Computed values

Compound & Space group & Functional & Remark & B/G ratio & Longitudinal acoustic velocity [km s⁻¹] & Shear wave velocity [km s⁻¹] & Average acoustic velocity [km s⁻¹] & Characteristic Debye temperature Θ [K] & Minimum phonon thermal conductivity [W m-1 K-1] \\
\hline
Sr2Al2Si3 & C2/m & r²SCAN & metallic, and in good metals electrons carry most of the heat & 1.62 & 5.69 & 3.31 & 3.67 & 376 & 0.81 \\
CsLiLa$_{2}$O$_{4}$ & Cmcm, no. 63 & r²SCAN & - & 2.23 & 4.73 & 2.51 & 2.80 & 320 & 0.80 \\
CrMnRu4Ga2 & P4/mmm & r²SCAN & metallic, and in good metals electrons carry most of the heat & 1.87 & 6.11 & 3.41 & 3.80 & 478 & 1.3 \\
C$_{2}$H$_{3}$KN$_{4}$O$_{4}$ & P2$_{1}$/c, no. 14 & r2SCAN+rVV10 & - & 2.03 & 4.36 & 2.38 & 2.65 & 360 & 1.1 \\
C12H12CuN12 & C2/c & r2SCAN+rVV10 & - & 2.46 & 3.85 & 1.98 & 2.21 & 310 & 0.96 \\
PtAlGe & F$\bar{4}$3m, no. 216 & r²SCAN & metallic, and in good metals electrons carry most of the heat & 4.48 & 4.38 & 1.82 & 2.06 & 236 & 0.67 \\
VNiRu$_{2}$ & P4/mmm, no. 123 & r²SCAN & metallic, and in good metals electrons carry most of the heat & 2.07 & 6.71 & 3.64 & 4.06 & 519 & 1.4 \\
ScMg3Ag2 & Pmc21 & r²SCAN & metallic, and in good metals electrons carry most of the heat & 2.68 & 4.38 & 2.19 & 2.45 & 268 & 0.66 \\